DFT results

Compound & Symmetry & System & Functional & Result \\
\hline
Ru2As2TeSe & P-1 & at 6 GPa & GLLB-SC & computed lowest direct band-gap energy E$_{dir}$ 1.270 eV \\
Ir$_4$In$_3$Sn$_3$ & P2/m, no. 10 & - & hybrid DFT (HSE06) & Θ$_D$ (elastic) 270.1 K \\